{"formula": "lanthanum hexaboride", "sg": "Pm-3m", "case": "zirconium dopant on a lanthanum site, substitution level 1/4", "xc": "PBEsol", "density of states within about 0.4 eV of the Fermi energy [states/eV per atom]": 0.144}
{"formula": "Pb", "case": "(0001) film, about 15 Å thick, with Ge for the outermost Pb", "xc": "PBE", "work function φ [eV]": 4.41}